First-principles data

* amorphous In-Ga-Zn oxide (In:Ga:Zn = 2:3:1), In atom (neighbours O at 2.09, 2.14, 2.15, 2.18, 2.41 and 2.48 Å; nearest metal Ga at 3.06 Å; 5.03 Å from the defect) at an O vacancy holding one H (charge 0; as H on metal; the missing O was bonded to 1 In, 1 Ga and 1 Zn; nearest metals Ga at 1.9 Å, Zn at 2.0 Å, In at 2.1 Å, In at 3.2 Å and In at 3.2 Å): r²SCAN (remark: not checked against measurements; a learned potential made the glass; it may ionize in a larger cell; this method's Ga and In couplings were 30 to 70% too small in two measured radicals; the isotropic part lacks core polarization; this form is never the stable one in HSE06) isotropic hyperfine interaction with the indium-115 nucleus 85.9 MHz, smallest-magnitude principal value of the ¹¹⁵In hyperfine tensor 85.3 MHz, ¹¹⁵In A-tensor principal value (middle by absolute value) 85.9 MHz, ¹¹⁵In A-tensor principal value (largest by absolute value) 86.6 MHz
* InGaZnO4 quenched into the amorphous state at 270 K ps⁻¹, In atom (neighbours O at 2.03, 2.11, 2.14, 2.20 and 2.22 Å; nearest metal In at 3.19 Å; 4.32 Å from the defect) at an O vacancy with one H 3.0 Å away (charge 0; as H on metal; the missing O was bonded to 1 In, 1 Ga and 1 Zn; the metals nearest to the vacant site are Zn at 1.7 Å, In at 2.1 Å, Ga at 2.5 Å, Zn at 3.2 Å and Zn at 3.5 Å): HSE06 on r2SCAN geometries (remark: not checked against measurements; a learned potential made the glass; this method's Ga and In couplings were 30 to 70% too small in two measured radicals; the isotropic part lacks core polarization; this form is never the stable one in HSE06) isotropic hyperfine interaction with the indium-115 nucleus 51.4 MHz, smallest-magnitude principal value of the ¹¹⁵In hyperfine tensor 49.8 MHz, ¹¹⁵In A-tensor principal value (middle by absolute value) 50.1 MHz, ¹¹⁵In A-tensor principal value (largest by absolute value) 54.4 MHz